Calculated properties

SbNO2F6 (Cmmm), 2 GPa / PET-OMat-S+D3(BJ) (machine-learned potential) / mean atomic volume: 12.9 A^3/atom